DFT results

MACE-MPA-0 (machine-learned potential) gives a neutral Sc vacancy defect (Vac<sub>Sc</sub>) in hexagonal ScTiNi<sub>4</sub>Ga<sub>2</sub> in P-6m2, #187 (32-atom cell, μ<sub>i</sub> = μ<sub>i</sub>(pure element)) a defect formation enthalpy ΔH<sub>f</sub> of 3.7 eV.

DFT-r2SCAN gives a neutral native Fe interstitial (Fe<sub>i</sub>) in orthorhombic FeSb<sub>4</sub> in C222<sub>1</sub>, #20 (Fe-rich limit, 30-atom supercell) a defect formation enthalpy ΔH<sub>f</sub> of 2.0 eV.